Computed values

Crystal	System	Method	Remark	Result
NH<sub>2</sub>NH/Ir(211) adsorption system	-	rev-vdW-DF2	this method missed its lab check	E<sub>f</sub> (vs. NH<sub>3</sub>(g), H<sub>2</sub>(g)) 0.06 eV
interstitial molecular O<sub>2</sub> in amorphous gallium zinc oxide (Ga:Zn = 1:5)	site: beside a void, species at charge 0: triplet O<sub>2</sub>, metal bonds: none for one O and Zn at 2.47 Å for the other, Fermi level: CBM, reference: O<sub>2</sub> gas	HSE06	a learned potential made the glass; not checked against measurements, and a related check on crystals missed; without dispersion; one site in one model	formation energy at charge 0 1.21 eV; formation energy at charge -1 0.25 eV